Formula & Symmetry & Theory & Result \\
\hline
TiNiAl$_{2}$ & P4/mmm & r2SCAN meta-GGA & mean Bader charge (Ti) 1.07 e; mean Bader charge (Ni) -1.49 e; mean Bader charge (Al) 0.21 e \\
YAgCdCl6 & P-31c & r²SCAN+rVV10 & mean Bader charge (Ag) 0.67 e; mean Bader charge (Y) 2.18 e; mean Bader charge (Cd) 1.22 e; mean Bader charge (Cl) -0.68 e \\
Ba$_{2}$CrS$_{3}$ & Pnma & r²SCAN+rVV10 & mean Bader charge (Ba) 1.45 e; mean Bader charge (Cr) 1.10 e; mean Bader charge (S) -1.34 e \\
Li$_{2}$MgHg$_{4}$Cd & R-3m & r2SCAN meta-GGA & mean Bader charge (Li) 0.88 e; mean Bader charge (Mg) 1.55 e; mean Bader charge (Hg) -0.89 e; mean Bader charge (Cd) 0.24 e \\
La$_{5}$Ni$_{2}$Pd$_{5}$ & C2/m & r2SCAN meta-GGA & mean Bader charge (La) 1.42 e; mean Bader charge (Ni) -0.63 e; mean Bader charge (Pd) -1.17 e \\
MoRhPt$_{2}$ & I-4m2 & r2SCAN meta-GGA & mean Bader charge (Mo) 1.19 e; mean Bader charge (Rh) -0.13 e; mean Bader charge (Pt) -0.53 e \\
LaPdPO & P4/nmm & r2SCAN meta-GGA & mean Bader charge (La) 2.02 e; mean Bader charge (Pd) -0.18 e; mean Bader charge (P) -0.48 e; mean Bader charge (O) -1.35 e \\
Y$_{4}$Mg$_{5}$In & C2/m & r2SCAN meta-GGA & mean Bader charge (Y) 1.11 e; mean Bader charge (Mg) -0.42 e; mean Bader charge (In) -2.36 e \\
CuSb$_{2}$S$_{4}$ & Fd-3m & r2SCAN meta-GGA & mean Bader charge (Cu) 0.64 e; mean Bader charge (Sb) 1.31 e; mean Bader charge (S) -0.82 e \\
LaPd$_{2}$Bi & P6$_{3}$/mmc & r2SCAN meta-GGA & mean Bader charge (La) 1.59 e; mean Bader charge (Pd) -0.70 e; mean Bader charge (Bi) -0.20 e \\
Ba$_{14}$Ir$_{3}$Au$_{6}$ & P3m1 & r2SCAN meta-GGA & mean Bader charge (Ba) 1.06 e; mean Bader charge (Ir) -1.91 e; mean Bader charge (Au) -1.52 e \\
Ca$_{2}$Rh$_{2}$InSn$_{3}$ & Cm & r2SCAN meta-GGA & mean Bader charge (Ca) 1.38 e; mean Bader charge (Rh) -1.20 e; mean Bader charge (In) 0.00 e; mean Bader charge (Sn) -0.12 e \\
Ba$_{2}$NCl & R-3m & r²SCAN+rVV10 & mean Bader charge (Ba) 1.36 e; mean Bader charge (N) -1.86 e; mean Bader charge (Cl) -0.85 e \\
LaHfSe$_{3}$ & C2/m & r²SCAN+rVV10 & mean Bader charge (La) 1.70 e; mean Bader charge (Hf) 1.93 e; mean Bader charge (Se) -1.21 e \\
Fe$_{2}$AlO$_{4}$ & I-4m2 & r²SCAN+U & mean Bader charge (Fe) 1.72 e; mean Bader charge (Al) 2.56 e; mean Bader charge (O) -1.50 e \\
Cs$_{3}$Li$_{2}$SnI$_{9}$ & P-3m1 & r²SCAN+rVV10 & mean Bader charge (Cs) 0.85 e; mean Bader charge (Li) 0.90 e; mean Bader charge (Sn) 1.33 e; mean Bader charge (I) -0.63 e \\
La$_{2}$AgAlSe$_{5}$ & Cmc2$_{1}$ & r²SCAN+rVV10 & mean Bader charge (Ag) 0.35 e; mean Bader charge (La) 1.85 e; mean Bader charge (Al) 2.21 e; mean Bader charge (Se) -1.25 e \\
CoMnB$_{2}$O$_{5}$ & P-1 & r²SCAN+U & mean Bader charge (Co) 1.46 e; mean Bader charge (Mn) 1.58 e; mean Bader charge (B) 2.42 e; mean Bader charge (O) -1.57 e \\
BaAuGa$_{2}$Si & Imm2 & r2SCAN meta-GGA & mean Bader charge (Ba) 1.24 e; mean Bader charge (Au) -0.94 e; mean Bader charge (Ga) 0.00 e; mean Bader charge (Si) -0.30 e \\
YMg$_{2}$Ga$_{6}$ & P6/mmm & r2SCAN meta-GGA & mean Bader charge (Y) 1.43 e; mean Bader charge (Mg) 1.56 e; mean Bader charge (Ga) -0.76 e \\
Mg$_{4}$Au$_{3}$Ga & P4/mmm & r2SCAN meta-GGA & mean Bader charge (Mg) 1.61 e; mean Bader charge (Au) -1.71 e; mean Bader charge (Ga) -1.29 e \\
TaMnFe2C & P4/mmm & r2SCAN meta-GGA & mean Bader charge (Ta) 1.08 e; mean Bader charge (Mn) 0.20 e; mean Bader charge (Fe) 0.07 e; mean Bader charge (C) -1.41 e \\
KGaAsH & P3m1 & r2SCAN meta-GGA & mean Bader charge (K) 0.79 e; mean Bader charge (Ga) 0.76 e; mean Bader charge (As) -1.02 e; mean Bader charge (H) -0.53 e \\
Zr$_{2}$CrPd & P4/mmm & r2SCAN meta-GGA & mean Bader charge (Zr) 1.14 e; mean Bader charge (Cr) -0.87 e; mean Bader charge (Pd) -1.42 e \\